Simulation summary

[r²SCAN] AlTi3N4 in Pm-3m, dilute S impurity: solution energy of S on the N site = 0.50 eV, ΔH_sol(S on N site) at saturation = 2.76 eV, volume change per S atom substituting for N = 12.1 Å³
[r²SCAN] ZrTi3N4 in Cmmm, dilute S impurity: solution energy of S on the N site = -0.48 eV, ΔH_sol(S on N site) at saturation = 2.26 eV, volume change per S atom substituting for N = 11.2 Å³
[r²SCAN] TiNbN2 in P4/mmm, dilute S impurity: solution energy of S on the N site = 0.08 eV, ΔH_sol(S on N site) at saturation = 2.00 eV, volume change per S atom substituting for N = 10.9 Å³